Computed values

Zn₂SiO₄ glass, reaction Zn-O + HF → Zn-F + H-O of one molecule with one Zn-O bond, for a single typical 2.05 Å bond, target Zn 4-fold coordinated by O, leaving O attached to 1 Si and 2 Zn at 104° and 116° to the bond by r2SCAN on r2SCAN+rVV10 geometries (remark: barely checked against measurements; a learned potential made the glass; other bonds change too; probably about 0.2 eV too low, to judge by coupled cluster on molecules; the search is unsure in glasses with a metal) => transition state energy ETS (referenced to the free gas and pristine glass) 0.98 eV, activation energy relative to the molecule's lowest-energy state next to the bond 1.11 eV
amorphous InGaZnO4, reaction Ga-O + CH3OH → Ga-OCH3 + H-O of one molecule with one Ga-O bond, at one 1.91 Å bond picked for a low transition state, with the attacked Ga bonded to 5 O, and the leaving O to 2 Ga and 1 In at angles of 104° and 105° to the bond by r2SCAN+rVV10 (remark: barely checked against measurements; a learned potential made the glass; other bonds change too; probably about 0.2 eV too low, to judge by coupled cluster on molecules; the search is unsure in glasses with a metal) => transition state energy ETS (referenced to the free gas and pristine glass) 0.56 eV
amorphous SiO₂ structure of typical density obtained via bond-switching moves, reaction Si-O + H2 → Si-H + H-O of one molecule with one Si-O bond, lowest-lying among such bonds considered by rev-vdW-DF2 on r2SCAN+rVV10 geometries (remark: barely checked against measurements; the glass is a bond-switching model; probably about 0.2 eV too low, to judge by coupled cluster on molecules; the attacked bond doesn't fully break) => transition state energy ETS (referenced to the free gas and pristine glass) 1.83 eV
amorphous SiOCN network in which 11% of the atoms are hydrogen (simulation cell Si₄₀O₄₀N₁₈C₁₀H₁₄), reaction Si-N + CH3OH → Si-OCH3 + H-N of one molecule with one Si-N bond, one typical 1.74 Å Si–N bond, bonded neighbours: 2 O and 2 N for the target Si, 3 Si for the outgoing N, whose back-bonds lie at 107° and 124° to the bond by r2SCAN+rVV10 (remark: barely checked against measurements; the glass is a bond-switching model; probably about 0.2 eV too low, to judge by coupled cluster on molecules) => transition state energy ETS (referenced to the free gas and pristine glass) 1.73 eV, activation energy relative to the molecule's lowest-energy state next to the bond 2.51 eV
PSG with a 1:8 P:Si atomic ratio (modeled as Si₃₂P₄O₇₄), reaction Si-O + H2S → Si-SH + H-O of one molecule with one Si-O bond, one representative site, d(Si–O) = 1.62 Å, ∠Si–O–Si = 148°, attacked Si bound to 4 O, leaving O to 2 Si by r2SCAN on r2SCAN+rVV10 geometries (remark: barely checked against measurements; the glass is a bond-switching model; probably about 0.2 eV too low, to judge by coupled cluster on molecules) => transition state energy ETS (referenced to the free gas and pristine glass) 2.60 eV, activation energy relative to the molecule's lowest-energy state next to the bond 1.48 eV
hydroxylated monoclinic HfO2(-111), with 2.3 terminal OH, 2.3 bridging OH and 2.3 H2O per nm², reaction O-H* + GaMe3 → O-GaMe2* + CH4 (first ligand exchange), 1.31 nm² cell by ωB97M-V//r2SCAN+rVV10 (remark: r2SCAN+rVV10 missed its lab check on barriers) => apparent activation energy (TS relative to the separated reactants) -0.22 eV, activation energy of the reverse reaction starting from the adsorbed products 2.14 eV
ZnSnO₃ glass, reaction Zn-O + H2O → Zn-OH + H-O of one molecule with one Zn-O bond, attack at Zn in 5-fold O coordination, breaking a typical 2.06 Å bond to O, which has 2 Sn and 2 Zn nearest neighbors and bond angles of 104°, 109° and 110° with that bond by rev-vdW-DF2 on r2SCAN+rVV10 geometries (remark: barely checked against measurements; a learned potential made the glass; other bonds change too; probably about 0.2 eV too low, to judge by coupled cluster on molecules; the search is unsure in glasses with a metal; the highest of 2 saddles; the H passes by way of another atom; the energy may include a settling of the glass; a higher saddle may lie on the way) => transition state energy ETS (referenced to the free gas and pristine glass) 1.56 eV
a-SiOₓ (x = 1.75, Si₄₀O₇₀ model), reaction Si-O + HCl → Si-Cl + H-O of one molecule with one Si-O bond, lowest-lying among such bonds considered by rev-vdW-DF2 on r2SCAN+rVV10 geometries (remark: barely checked against measurements; the glass is a bond-switching model; probably about 0.2 eV too low, to judge by coupled cluster on molecules) => transition state energy ETS (referenced to the free gas and pristine glass) 0.27 eV
otherwise bare GaN(11-20), reaction NH3(g) + C2H5* → NH2* + C2H6(g) (exchange with a surface group; the molecule's H atom bonds to the surface group's C atom, and the rest of the molecule stays on the surface) at a surface Ga atom, co-adsorbed H on an adjacent N, slab supercell with 1.14 nm² surface area per side by HSE06-D3(BJ)//r2SCAN+rVV10 (remark: not checked against measurements; the barrier may be largely the molecule's release from another site) => apparent activation energy (TS relative to the separated reactants) 0.13 eV, activation energy of the reverse reaction starting from the adsorbed products 0.26 eV
a-SiCN:H (21 at.% H, Si₄₆N₃₂C₂₆H₂₈), reaction Si-C + H2 → Si-H + H-C of one molecule with one Si-C bond, single site chosen for a low-energy transition state: bond length 2.09 Å, Si under attack with 2 N and 2 C neighbors, departing C with 1 H and 3 Si neighbors and angles to the bond of 101°, 111° and 129° by r2SCAN on r2SCAN+rVV10 geometries (remark: barely checked against measurements; the glass is a bond-switching model; other bonds change too; this glass's gap and easiest reactions may be those of defects; probably about 0.2 eV too low, to judge by coupled cluster on molecules) => transition state energy ETS (referenced to the free gas and pristine glass) 1.63 eV, activation energy relative to the molecule's lowest-energy state next to the bond 0.74 eV
SrTiO₃ glass, reaction Sr-O + NH3 → Sr-NH2 + H-O of one molecule with one Sr-O bond, attack at Sr in 8-fold O coordination, breaking a typical 2.5 Å bond to O, which has 1 Ti and 3 Sr nearest neighbors and bond angles of 94°, 106° and 114° with that bond by rev-vdW-DF2 on r2SCAN+rVV10 geometries (remark: barely checked against measurements; a learned potential made the glass; other bonds change too; probably about 0.2 eV too low, to judge by coupled cluster on molecules; the search is unsure in glasses with a metal) => transition state energy ETS (referenced to the free gas and pristine glass) 1.68 eV, activation energy relative to the molecule's lowest-energy state next to the bond 0.80 eV
hydrogenated amorphous carbon (a-C:H) with 36% H (modelled as C96H54), reaction C=C + NH3 → C(NH2)-CH of one molecule with one C=C bond, at one 1.35 Å bond picked for a low transition state and for a low product, with the attacked C bonded to 1 H and 2 C, and the double bond's other C to 1 H and 2 C at angles of 118° and 126° to the bond by r2SCAN on r2SCAN+rVV10 geometries (remark: barely checked against measurements; the glass is a bond-switching model; probably about 0.2 eV too low, to judge by coupled cluster on molecules) => transition state energy ETS (referenced to the free gas and pristine glass) 1.90 eV, activation energy relative to the molecule's lowest-energy state next to the bond 2.11 eV